[DFT-r2SCAN] amorphous In-Ga oxide (In:Ga = 1:1), O atom (bonded to 2 In and 1 Ga; 3.74 Å from the defect) at interstitial H (charge -1; as H on metal; nearest metals Ga at 1.7 Å, In at 2.0 Å, Ga at 3.3 Å, In at 3.3 Å and In at 3.4 Å) (remark: such values missed their lab check; a learned potential made the glass; usually not the lowest form at this charge): ¹⁷O QCC (C_Q) = 3.78 MHz, asymmetry parameter of the nuclear quadrupole interaction = 0.46
[optB88-vdW//r²SCAN+rVV10] bare W(110) slab, reaction benzotriazole → C6H5N3* (with its ring open), surface cell area 1.13 nm² (remark: r2SCAN+rVV10 missed its lab check on barriers): ΔE‡ (from the adsorbed state) = 0.05 eV, ETS relative to the separated reactants = -3.37 eV
[DFT-PBEsol] tetragonal (P42/nmc) HfO2 with Ce on 6.25% of the cation sites, clamped to the polar phase's (001) plane at -2% biaxial strain, in its own lowest orientation, one quasi-random Hf30Ce2O64 cell (remark: the same calculation in r2SCAN+rVV10 missed its lab check; functionals disagree widely): orientationally averaged static dielectric constant, clamped cell = 66.9, out-of-plane static permittivity at constant strain, with the four-fold axis perpendicular to the film = 19.5, lowest eigenvalue of the clamped static dielectric tensor = 19.5, intermediate principal static κ at fixed strain = 76.4, largest principal low-frequency dielectric constant, clamped (fixed strain) = 104.8
[DFT-r2SCAN] wurtzite Al₀.₇₅Sc₀.₂₅N with substitutional Ca (2.08% of cations) and substitutional O (2.08% of anions), σ = 0, single SQS configuration, Al₃₅Sc₁₂CaN₄₇O: vL along c at constant D = 9.29 km/s
[transition-state theory on r²SCAN+rVV10] amorphous InGaZnO₄ surface with an OH density of 6.9 nm⁻², reaction O-H* + O-Mg(C5H5)* → (O)2Mg* + CpH (later ligand exchange; following O-H* + MgCp2 → O-Mg(C5H5)* + CpH; the grafted Mg is bonded to one O and one OH of the surface), 1.16 nm² supercell (remark: this method missed its lab check on barriers; may be largely strain; one patch of a glass that a learned potential made; the products lie above the transition state): base-10 logarithm of the barrier-crossing rate constant in s⁻¹ at 100 °C = 5.3, base-10 logarithm of the barrier-crossing rate constant in s⁻¹ at 200 °C = 6.8, base-10 logarithm of the barrier-crossing rate constant in s⁻¹ at 300 °C = 7.8, base-10 logarithm of the barrier-crossing rate constant in s⁻¹ at 400 °C = 8.5
[ωB97X-D3(BJ)] gaseous MoF5(SMe), name: pentafluoro(methanethiolato)molybdenum: zero point energy (ZPE) = 1.419 eV
[scalar-relativistic r²SCAN] single gas-phase pair of neutral Co and Zn atoms, lowest-lying electronic state obtained: E_HOMO at R = 1.2 Å = -3.81 eV, E_HOMO at R = 1.3 Å = -3.27 eV, E_HOMO at R = 1.4 Å = -3.99 eV, E_HOMO at R = 1.5 Å = -4.05 eV, E_HOMO at R = 1.6 Å = -4.11 eV, E_HOMO at R = 1.8 Å = -4.22 eV
[DFT-HSE06] an adatom of O on free-standing monolayer InSe (remark: the defect holds the carrier little better than the perfect sheet does; the same atoms are lower as another defect; such values missed their lab check): (2+/+) defect level above the top of the valence band = -0.46 eV, (2+/+) defect level below the bottom of the conduction band = 2.73 eV, CTL (+2/+1) w.r.t. vacuum = -6.89 eV, (+/0) defect level above the top of the valence band = -0.24 eV, (+/0) defect level below the bottom of the conduction band = 2.51 eV, CTL (+1/0) w.r.t. vacuum = -6.68 eV
[ωB97X-D3(BJ)] gaseous SbH2Me, name: dihydrido(methyl)antimony: distance between the central Sb atom and a coordinating H atom = 1.703 Å, antimony–carbon distance = 2.150 Å, bond angle ∠(C–Sb–H) = 95 °, bond angle ∠(H–Sb–H) = 92 °
[RPBE-D3//r²SCAN+rVV10] Si₂H₆ adsorbed on the hydroxylated (101̄0) surface of wurtzite ZnO carrying 3.0 terminal OH, 3.0 bridging OH and 3.0 H₂O per nm², coverage 0.75 per nm², reacted: split into SiH3 (on O) and SiOH4 (with OH from the surface, unbound), 1 Si-Si bond opened (remark: not checked against measurements; electrons probably enter the slab's conduction band, so it's sensitive to the cell and method; other products may be lower): ΔE_ads, reactive, from the gas phase (exothermic < 0) = -0.25 eV
[detailed balance with unit sticking on rev-vdW-DF2] adsorbed SiHCl₃ on Co/Si-terminated CoSi₂(110) (remark: this method missed its lab check on binding energies; some starts fell apart, so it may be short-lived): desorption rate constant at 200 °C, log10(k/s⁻¹) = 12.1, desorption rate constant at 300 °C, log10(k/s⁻¹) = 12.7, desorption rate constant at 400 °C, log10(k/s⁻¹) = 13.1
[DFT-r2SCAN] amorphous Ga-Zn-O with Ga:Zn = 1:2, O atom (neighbours Zn at 1.94 Å (which has 4 O), Zn at 1.99 Å (4 O), Zn at 2.02 Å (4 O), Zn at 2.06 Å (5 O); 2.35 Å from the defect) at interstitial H (charge 0; as H on metal; nearest metals Zn at 1.7 Å, Zn at 1.8 Å, Zn at 1.9 Å, Zn at 2.8 Å and Zn at 3.5 Å) (remark: a learned potential made the glass; the structure isn't a minimum in HSE06; this form is never the stable one in HSE06): isotropic ¹⁷O hyperfine constant a_iso = -49.2 MHz, smallest-magnitude principal component of the oxygen-17 hyperfine interaction = -25.0 MHz, intermediate-magnitude ¹⁷O A-tensor principal component = -25.3 MHz, principal ¹⁷O HFCC (largest in magnitude) = -97.3 MHz
[scalar-relativistic r²SCAN] an isolated pair of neutral P and Te atoms, lowest electronic state found: E_HOMO at R = 0.25 Å = -2.22 eV, E_HOMO at R = 0.3 Å = -2.24 eV, E_HOMO at R = 0.35 Å = -2.17 eV, E_HOMO at R = 0.4 Å = -1.61 eV, E_HOMO at R = 0.45 Å = -2.09 eV, E_HOMO at R = 0.5 Å = -1.72 eV
[harmonic transition-state theory on r²SCAN+rVV10//rev-vdW-DF2] *AlHF → *AlF + *H over Rh(111) (remark: the same calculation in rev-vdW-DF2 missed its lab check on barriers; a bond is so stretched that an adsorbate may be little more than its pieces; the slab's lower magnetic state isn't used): lg(k_fwd/s⁻¹) at 200 °C = 13.0, lg(k_fwd/s⁻¹) at 300 °C = 13.0, lg(k_fwd/s⁻¹) at 400 °C = 13.1
[rev-vdW-DF2 with HSE06 band edges] CuAu-ordered GaAlAs₂ (space group P4̄m2), Te replacing As (Te_As), ordered alloy, elemental reference states for all atomic chemical potentials (remark: not checked against measurements): formation energy with the Fermi level at midgap = 0.58 eV, preferred defect charge q with the electron chemical potential at mid-gap = 1 e
[DFT-PBEsol] (Lu, Nb)-codoped t-HfO₂ (P42/nmc) with dopants on 3.12% and 3.12% of cation sites, respectively, σ = 0, single SQS configuration, Hf₃₀LuNbO₆₄ (remark: the same calculation in r2SCAN+rVV10 missed its lab check): energy above the polar orthorhombic phase (Pca2_1) = 66.7 meV per formula unit
[r²SCAN+rVV10] bare Cu(111) slab, reaction Hf(NEtMe)4 → C12H31HfN4* + H* (by C-H scission; Hf(NEtMe)4 = tetrakis(ethylmethylamido)hafnium) at a full inhibitor layer of acetic acid (bound by AcOH → C2H3O2* + ½ H2; 6.7 per nm²), surface cell area 1.48 nm² (remark: the inhibitors move aside, over an unknown barrier): Bader charge on the reacting Cu atom in the transition state = 0.12 e, Bader charge on the reacting C atom in the transition state = 0.51 e, Bader charge on the reacting H atom in the transition state = -0.21 e
[scalar-relativistic r²SCAN] an isolated pair of neutral P and I atoms, lowest electronic state found, spin-unrestricted: ⟨S²⟩ at 1.2 Å = 2.01, ⟨S²⟩ at 1.3 Å = 2.01, ⟨S²⟩ at 1.4 Å = 2.01, ⟨S²⟩ at 1.5 Å = 2.01, ⟨S²⟩ at 1.6 Å = 2.01, ⟨S²⟩ at 1.8 Å = 2.01
[DFT-PBEsol] CoAl (space group Pm-3m), free-standing 0.78 nm diameter [100] nanowire, 12 atoms per repeat, as Al6Co6 (remark: this method missed its lab check on elements' work functions): electron work function = 4.33 eV
[DFT-r2SCAN] P63mc phase of GaN incorporating 1.2×10²¹ Te atoms per cm³ in place of 2.78% of its N atoms, neutral dopants on a regular lattice, r2SCAN cell of the dopant-free crystal (remark: not checked against measurements): average linear lattice strain if the cell were allowed to relax = 1.133 %, strain along the c axis if the cell were allowed to relax = 1.239 %, eigenstrain perpendicular to the c axis = 1.080 %, relative change in lattice parameter per unit dopant concentration = 9.28 Å^3, calculated change in Eg due only to the lattice strain from the dopants = -0.233 eV
[ωB97M-V/SMD//B3LYP-D4] Ge–H bond cleavage in GeH₃-H by H2O in aqueous solution, adduct-free direct route in pure H₂O, 3 explicit waters in addition to the reactants (remark: this method missed its lab check; the change with temperature is unreliable; ωB97M-V's barriers for Ge and SiGe are far above those from measured etch rates): activation free energy at 80 °C (largest rise from the reactants or any earlier minimum) = 195.6 kJ/mol, common logarithm of the transition-state theory (TST) rate per bond per second in pure water at 80 °C = -16.1, activation free energy at 160 °C (largest rise from the reactants or any earlier minimum) = 207.1 kJ/mol, common logarithm of the transition-state theory (TST) rate per bond per second in pure water at 160 °C = -12.0
[ωB97M-V//r²SCAN+rVV10] β-Si₃N₄(0001) surface with 6.0 NH₂/nm² and 6.0 NH/nm², reaction N-MoF5* + N2H4 → N-MoF4(NHNH2)* + HF (co-reactant's ligand exchange; following N-H* + MoF6 → N-MoF5* + HF; the grafted Mo is bonded to one N of the surface; one surface proton has also moved), 1.50 nm² supercell (remark: r2SCAN+rVV10 missed its lab check on barriers; a higher saddle may lie on the way; the saddle covers only a later part of the step): transition-state energy relative to the adsorbed state = 0.82 eV, ETS relative to separated reactants = 0.02 eV
[r²SCAN-D4//ωB97X-D3(BJ)] gaseous InMe2(hfac), name: (hexafluoroacetylacetonato)dimethylindium (remark: not checked against measurements): VIE = 8.95 eV, adiabatic ionisation potential (AIP) = 8.58 eV, electron affinity at the fixed neutral geometry = 1.11 eV, adiabatic electron affinity (AEA) = 1.81 eV, VDE of the anion = 2.27 eV
[ωB97M-V//PBE0-D3(BJ)] gas-phase reaction Ir(acac)(CO)2 → Ir(CO)2 + acac, acac: acetylacetonato (remark: not checked against measurements; spin-orbit coupling is treated only roughly): bond dissociation enthalpy at 298 K = 417.6 kJ/mol, reaction Gibbs energy, ΔrG, at T = 298 K and p = 1 bar = 355 kJ/mol, reaction Gibbs energy, ΔrG, at T = 500 K and p = 1 bar = 312 kJ/mol, reaction Gibbs energy, ΔrG, at T = 700 K and p = 1 bar = 270 kJ/mol